Calculated properties

tetragonal Zr<sub>2</sub>O<sub>3</sub>S (P4/nmm) by r2SCAN+rVV10 => density 5.91 g/cm³, energy above competing phases 26 meV/atom, cohesive energy 7.21 eV/atom